Simulation summary

- adsorption of SiH₂I₂ on Ta-terminated θ-TaN(0001) (bare), coverage 1.12 per nm², reacted: split into SiH2 (on Ta) and 2 × I (on Ta), 2 I-Si bonds opened: vdW-DF2 (remark: the surface is metastable, as it has a lower form) shortest bond from adsorbate Si to surface Ta 2.57 Å